compound	space group	functional	result
In1 O1 Y3	I4/mmm, no. 139	DFT (r2SCAN)	In local moment -0.04 Bohr magnetons
B2 C1 Gd1 Rh2	I4/mmm, no. 139	DFT (r2SCAN)	Gd local moment 6.97 Bohr magnetons; Rh local moment -0.04 Bohr magnetons; C local moment -0.04 Bohr magnetons
Cd2 Na3 O6 Pt1	C2/m, no. 12	DFT (r2SCAN)	Pt local moment 0.30 Bohr magnetons
Cl8 In1 Pu1 Sn2	P-1, no. 2	r2SCAN+rVV10	Pu local moment 4.72 Bohr magnetons
Cd1 F6 K1 Zn1	P312, no. 149	DFT (r2SCAN)	Cd local moment 0.06 Bohr magnetons; Zn local moment 0.24 Bohr magnetons; F local moment 0.12 Bohr magnetons
Se2 Sn1 Ti1	P63/mmc, no. 194	DFT (r2SCAN)	Ti local moment 0.54 Bohr magnetons; Se local moment -0.03 Bohr magnetons
Ba2 In1 Mg1	Imm2, no. 44	DFT (r2SCAN)	In local moment -0.04 Bohr magnetons
Co3 Sc4 Zn1	P4/mmm, no. 123	DFT (r2SCAN)	Sc local moment -0.28 Bohr magnetons; Zn local moment -0.07 Bohr magnetons
Co1 Ir4	R-3m, no. 166	DFT (r2SCAN)	Co local moment 1.99 Bohr magnetons
Ni2 Pt2 V1	C2/m, no. 12	DFT (r2SCAN)	V local moment -0.30 Bohr magnetons; Ni local moment 0.51 Bohr magnetons; Pt local moment 0.09 Bohr magnetons
Fe2 Ni1 O24 P6 V3	P1, no. 1	r2SCAN+U	Ni local moment 1.72 Bohr magnetons
Ba1 Ca1 Fe1 O6 Sr1	F-43m, no. 216	r2SCAN+U	Fe local moment 2.56 Bohr magnetons; O local moment 0.17 Bohr magnetons
PuRuB2	Pnma	DFT (r2SCAN)	Pu local moment 4.20 Bohr magnetons; Ru local moment -0.25 Bohr magnetons; B local moment -0.04 Bohr magnetons
Fe3 Ni12 Ru1	P4/mmm, no. 123	DFT (r2SCAN)	Ru local moment 1.70 Bohr magnetons
NaLaNiH6	P3m1	DFT (r2SCAN)	La local moment 0.00 Bohr magnetons
Co1 Ir1 O6 Yb2	C2/m, no. 12	r2SCAN+U	Yb local moment 0.74 Bohr magnetons; Co local moment -2.48 Bohr magnetons; Ir local moment 0.59 Bohr magnetons